First-principles data

* GdCo5 (P6/mmm), substitutional lanthanum on the gadolinium site, substitution level 1/6: PBEsol (remark: not the ground state) density of states within about 0.4 eV of the Fermi level 1.453 states/eV per atom, spin polarisation near the Fermi level -64.23 %, net spin moment of the cell 76.2 μB, largest spin moment on one atom 6.773 μB
* MoSi7C8 (R3m), substitutional nitrogen on the carbon site (site 1 of 8), 3.12% N doping: GFN1-xTB (tight binding) density of states within about 0.4 eV of the Fermi level 0.142 states/eV per atom